First-principles data

Crystal; System; Theory; Remark; Harmonic wavenumber [cm-1]
4H-SiC; C-on-Si antisite neighboring Sc replacing Si (C(Si)–Sc(Si)), 4H polytype, charge 0, Cs symmetry, local vibrational mode: the 2nd highest of 4; r2SCAN; may lie within the host's longitudinal optical band; 979